crystal; symmetry; theory; E_form [eV atom⁻¹]
Pb2GeO4; P1; r2SCAN+rVV10; -1.34